Simulation summary

Task: estimate the DFT (PBE) result for Ta5Ti2Ru7 (P4/mmm) (+1.5% biaxial strain in the (001) plane).
Answer: D(E) averaged from about 0.4 eV below to about 0.4 eV above EF 0.896 states/eV per atom

Q: What does DFT (PBEsol) give for InBPSb (P3m1, No. 156)?
A: The D(E) averaged from about 0.4 eV below to about 0.4 eV above EF is 0.327 states/eV per atom.

Task: estimate the DFT (PBE) result for CuAgAs2S2 (Pmn21, No. 31) (ε_biax = -3% in the (010) plane).
Answer: D(E) averaged from about 0.4 eV below to about 0.4 eV above EF 0.079 states/eV per atom, E(ε) − E(0) 11.62 meV per atom and mean in-plane stress (negative in compression) -2.843 GPa

Task: estimate the DFT (r2SCAN) result for Nb3HfS8 (P2/m, No. 10).
Answer: D(E) averaged from about 0.4 eV below to about 0.4 eV above EF 0.432 states/eV per atom

Task: estimate the DFT (LDA) result for VHfS4 (P-6m2, No. 187) (non-spin-polarized).
Answer: D(E) averaged from about 0.4 eV below to about 0.4 eV above EF 0.535 states/eV per atom

Q: What does PBE+D3(BJ) give for Ag3CuAu8 (C222) (remark: doubtful)?
A: The D(E) averaged from about 0.4 eV below to about 0.4 eV above EF is 0.289 states/eV per atom.

Q: What does DFT (PBEsol) give for Sn4AuPd6Ag (P-3m1, No. 164) (at 1.5 gigapascals) (remark: doubtful)?
A: The D(E) averaged from about 0.4 eV below to about 0.4 eV above EF is 0.373 states/eV per atom.

Task: estimate the DFT (r2SCAN) result for Sn4Cu3Au4Pd (C2/m, No. 12) (at 3 gigapascals).
Answer: D(E) averaged from about 0.4 eV below to about 0.4 eV above EF 0.305 states/eV per atom

Task: estimate the DFT (r2SCAN) result for AlTaHfC (P-6m2, No. 187).
Answer: D(E) averaged from about 0.4 eV below to about 0.4 eV above EF 0.283 states/eV per atom

Task: estimate the DFT (r2SCAN) result for Mo2TiWTe8 (Pmm2, No. 25) (uniaxial strain ∥ [100]: +0.75%).
Answer: D(E) averaged from about 0.4 eV below to about 0.4 eV above EF 0.380 states/eV per atom

Q: What does DFT (PBEsol) give for NiSe2 (Pa-3) (+3% biaxial strain in the (111) plane, other dimensions held)?
A: The D(E) averaged from about 0.4 eV below to about 0.4 eV above EF is 0.655 states/eV per atom, the E(ε) − E(0) is 21.73 meV per atom and the mean in-plane stress (negative in compression) is 6.309 GPa.

Task: estimate the rSCAN result for Zr2Ti4NbN7 (R-3m).
Answer: D(E) averaged from about 0.4 eV below to about 0.4 eV above EF 0.393 states/eV per atom

Q: What does DFT (LDA) give for AlAgTe2 (Pm, No. 6) ([100] axis strained by +3%, remaining dimensions unchanged) (remark: doubtful: the average over energy may be far from the value at the Fermi level itself, and can even change the other way)?
A: The D(E) averaged from about 0.4 eV below to about 0.4 eV above EF is 0.479 states/eV per atom.

Task: estimate the DFT (PBEsol) result for ordered W0.5Mo0.5O2 (P21/c, No. 14).
Answer: D(E) averaged from about 0.4 eV below to about 0.4 eV above EF 0.298 states/eV per atom

Task: estimate the DFT (PBEsol) result for RuIrO4 (P21/c) (-4.5% biaxial strain in the (001) plane, other dimensions held).
Answer: D(E) averaged from about 0.4 eV below to about 0.4 eV above EF 0.494 states/eV per atom, E(ε) − E(0) 99.58 meV per atom and mean in-plane stress (negative in compression) -40.56 GPa

Task: estimate the r²SCAN+D3(BJ) result for Nb2TiN3 (C2/m, No. 12) (ε_biax = -2.4% in the (001) plane).
Answer: D(E) averaged from about 0.4 eV below to about 0.4 eV above EF 0.414 states/eV per atom

Task: estimate the SCAN result for AlNiTi (Amm2, No. 38).
Answer: D(E) averaged from about 0.4 eV below to about 0.4 eV above EF 0.706 states/eV per atom, spin polarization around the Fermi energy 20.09 % and highest spin moment of any atom 0.802 μB

Task: estimate the revPBE result for Ta2TiHfSi8 (Pm, No. 6) (-3.6% (001) biaxial strain, out-of-plane dimension fixed).
Answer: D(E) averaged from about 0.4 eV below to about 0.4 eV above EF 0.376 states/eV per atom

Q: What does DFT (PBE) give for V2ZrH4 (I41/a, No. 88) (ε_biax = +2.4% in the (110) plane)?
A: The D(E) averaged from about 0.4 eV below to about 0.4 eV above EF is 0.531 states/eV per atom, the E(ε) − E(0) is 7.155 meV per atom and the mean in-plane stress (negative in compression) is 5.867 GPa.

Q: What does revTPSS give for IrRu2VO8 (Cmm2, No. 35)?
A: The D(E) averaged from about 0.4 eV below to about 0.4 eV above EF is 0.479 states/eV per atom.

Q: What does DFT (PBE) give for NbTa2CN2 (Cm, No. 8) (Cm-ordered, unlike-pair fraction 56%)?
A: The D(E) averaged from about 0.4 eV below to about 0.4 eV above EF is 0.235 states/eV per atom and the total-energy difference E − E(ordered Pm) is -1.687 meV per atom.

Q: What does GFN1-xTB (tight binding) give for VSi3C4 (P3m1)?
A: The D(E) averaged from about 0.4 eV below to about 0.4 eV above EF is 0.558 states/eV per atom.

Q: What does DFT (PBEsol) give for Hf4CN2 (Cmme) (-1.6% biaxial strain in the (001) plane)?
A: The D(E) averaged from about 0.4 eV below to about 0.4 eV above EF is 0.466 states/eV per atom, the E(ε) − E(0) is 9.355 meV per atom and the mean in-plane stress (negative in compression) is -7.060 GPa.

Task: estimate the DFT (PBE) result for Pb3Zr2Te7 (I4/mmm).
Answer: D(E) averaged from about 0.4 eV below to about 0.4 eV above EF 0.417 states/eV per atom